Calculations on a 2D form of SnBiSbSe4 with PBEsol (remark: doubtful) yield a CBM depth below vacuum of 5.1 eV.
Calculations on a 2D form of GaTe with PBE yield a CBM depth below vacuum of 3.9 eV.
With PBE, we obtain for a sheet of ZrTiS2Se2 (+1% uniaxial strain in its plane, at right angles to a shortest lattice vector) a CBM depth below vacuum of 5.5 eV.
Calculations on a 2D form of Sb2Se2Te (+0.8% biaxial strain in its plane) with HSE06@PBE (remark: doubtful) yield a CBM depth below vacuum of 4.6 eV.
Calculations on a 2D form of WSSe (+0.8% biaxial strain in its plane) with PBE0@PBE (remark: doubtful) yield a CBM depth below vacuum of 3.5 eV.
Calculations on a 2D form of GeSe with rVV10 yield a CBM depth below vacuum of 3.6 eV.
With PBE0@PBE, we obtain for a 2D form of WMoS3Se (+1.6% uniaxial strain in its plane, at right angles to a shortest lattice vector) (remark: doubtful) a CBM depth below vacuum of 3.7 eV.
Calculations on a 2D form of Sb2S3 with PBE+D4 yield a CBM depth below vacuum of 5.0 eV.
With PBEsol, we obtain for a 2D form of SnZnSSe (-1% uniaxial strain in its plane, at right angles to a shortest lattice vector) (remark: doubtful) a CBM depth below vacuum of 4.7 eV.
Calculations on a 2D form of SnO (+3% biaxial strain in its plane) with PBE yield a CBM depth below vacuum of 2.6 eV.
With PBE+D4, we obtain for a 2D form of ordered As2S1.5Se1.5 (-1% biaxial strain in its plane) (remark: doubtful) a CBM depth below vacuum of 4.2 eV.
With WC, we obtain for a 2D form of GaAsP2 (remark: doubtful) a CBM depth below vacuum of 5.3 eV.
With LDA, we obtain for a 2D form of Mg2SnBr6 (-1.5% biaxial strain in its plane) a CBM depth below vacuum of 3.8 eV.
Calculations on a 2D form of GeS with vdW-DF2 yield a CBM depth below vacuum of 3.6 eV.
With PBE, we obtain for a 2D form of GeSb2Se2Te2 (remark: doubtful) a CBM depth below vacuum of 5.2 eV.
Calculations on a 2D form of ZnGeCl6 with LDA yield a CBM depth below vacuum of 5.3 eV.
With HSE06, we obtain for a 2D form of GeSSe (remark: doubtful) a CBM depth below vacuum of 5.4 eV.
Calculations on a sheet of BiInTe3 with LDA (remark: doubtful) yield a CBM depth below vacuum of 4.3 eV.
With PBE, we obtain for a 2D form of TiSn2S6 a CBM depth below vacuum of 5.9 eV.
Calculations on a 2D form of SnPbSSe with PBEsol (remark: doubtful) yield a CBM depth below vacuum of 2.9 eV.
Calculations on a 2D form of GeSnSSe3 (on the lattice of TiSnSSe3) with PBE (remark: doubtful) yield a CBM depth below vacuum of 5.6 eV.
Calculations on a 2D form of Hf4S3Te3Se2 (+2% biaxial strain in its plane) with PBE yield a CBM depth below vacuum of 4.9 eV.
With PBE, we obtain for a 2D form of Mo2S2SeTe (remark: doubtful) a CBM depth below vacuum of 3.5 eV.
With PBE0@PBE, we obtain for a 2D form of ordered In0.5Ga0.5O (remark: doubtful) a CBM depth below vacuum of 4.9 eV.
Calculations on a 2D form of WSTe with PBE0@PBE (remark: doubtful) yield a CBM depth below vacuum of 2.5 eV.
With HSE06, we obtain for a 2D form of AlI3 (+2% biaxial strain in its plane) a CBM depth below vacuum of 3.6 eV.
Calculations on a 2D form of CdBiS2Cl with PBE yield a CBM depth below vacuum of 4.6 eV.
Calculations on a 2D form of WS2 (-0.5% biaxial strain in its plane) with PBEsol yield a CBM depth below vacuum of 3.7 eV.
Calculations on a sheet of Tl2Ga2SeSTe2 with PBE (remark: doubtful) yield a CBM depth below vacuum of 4.0 eV.
Calculations on a 2D form of CoF2 with PBEsol yield a CBM depth below vacuum of 5.6 eV.
With PBE, we obtain for a 2D form of ordered Sn0.5Ge0.5Se (remark: doubtful) a CBM depth below vacuum of 3.7 eV.
Calculations on a sheet of Cd2ZnCl6 with PBE yield a CBM depth below vacuum of 4.0 eV.